DFT results

We ran HSE06 on r2SCAN geometries on an O atom (bonded to 1 In, 1 Ga and 1 Zn at 1.85 to 2.17 Å) in amorphous InGaZnO4 of low density (5.24 g/cm³) (defect-free, quenched sample 8) (remark: such values missed their lab check; a learned potential made the glass) and found that its quadrupole coupling C_Q of ¹⁷O is 4.81 MHz.